crystal & symmetry & method & density ρ [g/cm3] \\
\hline
silver magnesium fluoride Ag$_{6}$MgF$_{12}$ & R-3, No. 148 & r2SCAN meta-GGA & 5.58 \\